Calculated properties

1. trigonal AlPaVO6 (space group P312, No. 149): r²SCAN quadrupole coupling size (V) 7.60 MHz, highest NQR line (V) 1.62 MHz, field gradient Vzz (O) -3.75 ×10²¹ V/m², field gradient's asymmetry (O) 0.46, quadrupole coupling size (O) 2.32 MHz, highest NQR line (O) 0.671 MHz
2. tetragonal PN4H8At (space group P4/nbm, No. 125): r²SCAN+rVV10 nearest neighbours (N–H) 1.01 Å, nearest neighbours (P–N) 1.62 Å, nearest neighbours (H–At) 2.81 Å
3. Y5Os4Ge10 (space group P4/mbm): r²SCAN states at the Fermi level 0.53 per eV per atom
4. triclinic PbRuF7 (space group P-1, No. 2): r²SCAN+rVV10 electron density of states mass 18 m_e, effective density of conduction states at 300 K 1.9e+21 per cm³, distance to the next conduction band of its spin 0.00 eV, hole mass 7.7 m_e, hole density of states mass 6.5 m_e, effective density of valence states at 300 K 4.1e+20 per cm³
5. rhombohedral MgRh4Zn3 (space group R-3m, No. 166): r²SCAN plasma frequency 6.33 eV, rms Fermi velocity 6.65 ×10⁵ m/s, resistivity times mean free path 8.51 ×10⁻¹⁶ Ω m², lowest plasma frequency 6.19 eV, highest plasma frequency 6.40 eV, resistivity times mean free path along best axis 8.38 ×10⁻¹⁶ Ω m²
6. SrBi2B4O10 (space group P-1): r²SCAN elastic constant (C44) 27.6 GPa, elastic constant (C55) 59.2 GPa, elastic constant (C66) 27.2 GPa, elastic constant (C14) 5.3 GPa, elastic constant (C15) 0.6 GPa, elastic constant (C16) 2.6 GPa
7. rhombohedral Nb3V8Ru (space group R3m, No. 160): r²SCAN mean Bader charge (Nb) 0.53 e, mean Bader charge (V) -0.02 e, mean Bader charge (Ru) -1.41 e
8. rhombohedral ZrTi2Ni9 (space group R-3m, No. 166): r²SCAN volume 11.9 Å³/atom
9. monoclinic Na4Co7(PO4)6 (space group Cm, No. 8): r²SCAN+U shifted to the HSE06 gap refractive index at 589 nm (along b) 1.69, refractive index at 589 nm (at 6° from c) 1.70, refractive index at 589 nm (nearly perpendicular to the bc plane) 1.72
10. monoclinic Ni8Ir2Zn (space group C2/m, No. 12): HSE calculated band gap 0.00 eV
11. orthorhombic La3PtAu2 (space group Immm, No. 71): r²SCAN interband ε2 (0.5 eV) 40, interband ε2 (0.75 eV) 35, interband ε2 (1 eV) 38, interband ε2 (1.25 eV) 42, interband ε2 (1.5 eV) 42, interband ε2 (2 eV) 9.7
12. Cs2SnAsH (space group P21/m): r²SCAN+rVV10 band centre from the valence band top (filled shells, As 4s) -9.90 eV, electrons per atom (filled shells, As 4p) 4.1, band centre from the valence band top (filled shells, As 4p) -1.62 eV, electrons per atom (filled shells, H 1s) 1.3, band centre from the valence band top (filled shells, H 1s) -4.63 eV
13. LaAu4Zn2 (space group I4/mmm): r²SCAN nearest neighbours (Zn–Zn) 2.69 Å, nearest neighbours (Au–Au) 2.79 Å, nearest neighbours (La–Au) 3.01 Å
14. orthorhombic Ti4IrC2 (space group Cmcm, No. 63): r²SCAN nearest neighbours (Ti–C) 2.12 Å, nearest neighbours (Ti–Ir) 2.49 Å
15. triclinic La3Y5O12 (space group P1, No. 1): r²SCAN with spin–orbit coupling r2SCAN gap with the coupling 3.98 eV
16. cubic Ca5Pd6Sn6 (space group Im-3m, No. 229): r²SCAN volume 22.9 Å³/atom
17. orthorhombic VMn2Si6 (space group C222, No. 21): r²SCAN states at the Fermi level per eV per atom of its element (V 3d) 0.21, states at the Fermi level per eV per atom of its element (Mn 3d) 0.21, states at the Fermi level per eV per atom of its element (Si 3p) 0.026
18. monoclinic FeNbTe2 (space group P21/c, No. 14): r²SCAN+rVV10 site moments (Fe) 2.52 μB, site moments (Nb) -0.38 μB
19. SrAgAu (space group P-6m2): r²SCAN energy of formation -0.56 eV/atom
20. orthorhombic Ti2PS10 (space group P21212, No. 18): r²SCAN+rVV10 electron mass (along a) 1.1 m_e, electron mass (along b) 1.3 m_e, electron mass (along c) 20 m_e
21. orthorhombic Sc2ZrRu (space group Imm2, No. 44): r²SCAN reflectance (450 nm) 51 %, reflectance (550 nm) 50 %, reflectance (633 nm) 52 %, reflectance (650 nm) 53 %
22. Tl2HgSiS4 (space group I-42m): r²SCAN+rVV10 volume 24.2 Å³/atom
23. tetragonal CaY3Zn4 (space group P4/mmm, No. 123): r²SCAN (remark: metallic, and in good metals electrons carry most of the heat) bulk over shear modulus 1.52, longitudinal sound speed 4.59 km/s, transverse sound speed 2.72 km/s, mean sound speed 3.01 km/s, Debye temperature 316 K, minimum lattice thermal conductivity 0.69 W/(m K)
24. monoclinic BaLaI4 (space group C2/c, No. 15): HSE calculated band gap 0.00 eV
25. orthorhombic TmRuSi (space group Pnma, No. 62): r²SCAN absorption of a small sphere in water (400 to 700 nm) 14 μm²/μm³, absorption of a small sphere in water (700 to 1350 nm) 5.9 μm²/μm³
26. tetragonal Sc2MgRh4Ga (space group P4/mmm, No. 123): r²SCAN resistivity times mean free path along worst axis 16.0 ×10⁻¹⁶ Ω m²
27. triclinic RuMo2S4 (space group P-1, No. 2): r²SCAN elastic constant (C11) 155 GPa, elastic constant (C12) 11.0 GPa, elastic constant (C13) 3.4 GPa, elastic constant (C22) 151 GPa, elastic constant (C23) 7.1 GPa, elastic constant (C33) 137 GPa
28. monoclinic Sc2TiSe4 (space group C2/m, No. 12): r²SCAN electron mass (at 8° from c) 0.83 m_e, electron mass (along b) 1.6 m_e, electron mass (at 8° from the normal to the bc plane) 1.9 m_e
29. orthorhombic Y3Pt2Sn3 (space group Cmcm, No. 63): r²SCAN interband ε2 (0.5 eV) 30, interband ε2 (0.75 eV) 31, interband ε2 (1 eV) 32, interband ε2 (1.25 eV) 23, interband ε2 (1.5 eV) 20, interband ε2 (2 eV) 16
30. monoclinic C6H18I4N2Pb (space group P21/c, No. 14): r²SCAN with spin–orbit coupling r2SCAN gap with the coupling 1.76 eV
31. BaZnAlF7 (space group P21/c): r²SCAN shifted to the HSE06 gap refractive index at 589 nm (at 30° from a) 1.48, refractive index at 589 nm (at 35° from c) 1.49, refractive index at 589 nm (along b) 1.49
32. trigonal NaTlAu2Te2 (space group P-3m1, No. 164): r²SCAN+rVV10 states at the Fermi level per eV per atom of its element (Tl 6s) 0.00, states at the Fermi level per eV per atom of its element (Tl 6p) 0.003, states at the Fermi level per eV per atom of its element (Au 5d) 0.024, states at the Fermi level per eV per atom of its element (Te 5s) 0.001, states at the Fermi level per eV per atom of its element (Te 5p) 0.062